{"compound": "reaction InHI(g) → InH(g) + I(g)", "method": "ωB97M-V//ωB97X-D3(BJ)", "remark": "not checked against measurements", "bond dissociation energy at 0 K [eV]": 1.54}
{"compound": "gas-phase dissociation n-C5H12 → nBu + CH3", "system": "parent molecule: pentane", "method": "B2GP-PLYP-D3(BJ)//ωB97X-D3(BJ)", "remark": "not checked against measurements", "bond dissociation energy at 0 K [eV]": 3.67}
{"compound": "reaction ZrF2(NH2)(g) → ZrF(NH2)(g) + F(g)", "method": "CCSD(T)//ωB97X-D3(BJ)", "remark": "not checked against measurements; a ground state's spin is unsure", "bond dissociation energy at 0 K [eV]": 7.08}
{"compound": "the gas-phase dissociation FeBr2 → FeBr + Br", "method": "B2GP-PLYP-D3(BJ)//ωB97X-D3(BJ)", "remark": "not checked against measurements; a ground state's spin is unsure", "bond dissociation energy at 0 K [eV]": 4.02}
{"compound": "gas-phase dissociation HfF4(NMe3) → HfF3(NMe3) + F", "method": "ωB97M-V//ωB97X-D3(BJ)", "remark": "not checked against measurements", "bond dissociation energy at 0 K [eV]": 7.09}
{"compound": "gas-phase dissociation Se(NH2)(OiPr) → Se(OiPr) + NH2", "method": "PBE0-D3(BJ)//ωB97X-D3(BJ)", "remark": "not checked against measurements", "bond dissociation energy at 0 K [eV]": 2.52}
{"compound": "dissociation of gaseous SnCl3(NC4H8) into SnCl3 and NC4H8", "system": "ligand: pyrrolidino", "method": "B2GP-PLYP-D3(BJ)//ωB97X-D3(BJ)", "remark": "not checked against measurements", "bond dissociation energy at 0 K [eV]": 2.55}
{"compound": "reaction TiH2F(g) → TiH2(g) + F(g)", "method": "ωB97M-V//ωB97X-D3(BJ)", "remark": "not checked against measurements; an electronic state is unsure", "bond dissociation energy at 0 K [eV]": 6.25}
{"compound": "gas-phase dissociation AsH(NHMe)2 → As(NHMe)2 + H", "method": "r2SCAN-D4//ωB97X-D3(BJ)", "remark": "not checked against measurements", "bond dissociation energy at 0 K [eV]": 2.82}
{"compound": "the gas-phase dissociation Al(MeCp)Me → AlMe + MeCp", "method": "r2SCAN-D4//ωB97X-D3(BJ)", "remark": "not checked against measurements", "bond dissociation energy at 0 K [eV]": 2.14}
{"compound": "reaction GaBrI(g) → GaI(g) + Br(g)", "method": "PBE0-D3(BJ)//ωB97X-D3(BJ)", "remark": "not checked against measurements", "bond dissociation energy at 0 K [eV]": 1.77}
{"compound": "the gas-phase dissociation PCl2Br → PCl2 + Br", "method": "PBE0-D3(BJ)//ωB97X-D3(BJ)", "remark": "not checked against measurements", "bond dissociation energy at 0 K [eV]": 2.61}
{"compound": "the gas-phase dissociation SiF3(OMe) → SiF3 + OCH3", "method": "PBE0-D3(BJ)//ωB97X-D3(BJ)", "remark": "not checked against measurements", "bond dissociation energy at 0 K [eV]": 5.08}
{"compound": "reaction SiH3(NSi2H6)(g) → SiH2(NSi2H6)(g) + H(g)", "method": "CCSD(T)//ωB97X-D3(BJ)", "remark": "not checked against measurements", "bond dissociation energy at 0 K [eV]": 3.88}
{"compound": "gas-phase dissociation GeMe2(NH2)2 → GeMe2(NH2) + NH2", "method": "PBE0-D3(BJ)//ωB97X-D3(BJ)", "remark": "not checked against measurements", "bond dissociation energy at 0 K [eV]": 3.59}
{"compound": "the gas-phase dissociation SnMe3(OPh) → SnMe2(OPh) + CH3", "method": "r2SCAN-D4//ωB97X-D3(BJ)", "remark": "not checked against measurements", "bond dissociation energy at 0 K [eV]": 2.63}
{"compound": "dissociation of gaseous GeH2(CO) into GeH2 and CO", "method": "PBE0-D3(BJ)//ωB97X-D3(BJ)", "remark": "not checked against measurements", "bond dissociation energy at 0 K [eV]": 0.92}
{"compound": "dissociation of gaseous CuCl(PH3) into CuCl and PH3", "method": "PBE0-D3(BJ)//ωB97X-D3(BJ)", "remark": "not checked against measurements", "bond dissociation energy at 0 K [eV]": 1.77}
{"compound": "gas-phase dissociation GaCl2(Me-amd) → GaCl(Me-amd) + Cl", "system": "Me-amd: N,N'-dimethylacetamidinato", "method": "B2GP-PLYP-D3(BJ)//ωB97X-D3(BJ)", "remark": "not checked against measurements", "bond dissociation energy at 0 K [eV]": 4.52}
{"compound": "dissociation of gaseous MoO(OH)2 into MoO(OH) and OH", "method": "ωB97M-V//ωB97X-D3(BJ)", "remark": "not checked against measurements; a ground state's spin is unsure", "bond dissociation energy at 0 K [eV]": 4.39}
{"compound": "the gas-phase dissociation Si(NH2) → Si + NH2", "method": "PBE0-D3(BJ)//ωB97X-D3(BJ)", "remark": "not checked against measurements", "bond dissociation energy at 0 K [eV]": 4.34}
{"compound": "gas-phase dissociation TiCl3(acac) → TiCl2(acac) + Cl", "system": "acac: acetylacetonato", "method": "r2SCAN-D4//ωB97X-D3(BJ)", "remark": "not checked against measurements", "bond dissociation energy at 0 K [eV]": 3.28}
{"compound": "reaction B2Br4(g) → BBr2BBr(g) + Br(g)", "system": "parent molecule: diboron tetrabromide", "method": "r2SCAN-D4//ωB97X-D3(BJ)", "remark": "not checked against measurements", "bond dissociation energy at 0 K [eV]": 3.80}
{"compound": "gas-phase dissociation Al(OiPr)3 → Al(OiPr)2 + OiPr", "method": "r2SCAN-D4//ωB97X-D3(BJ)", "remark": "not checked against measurements", "bond dissociation energy at 0 K [eV]": 4.72}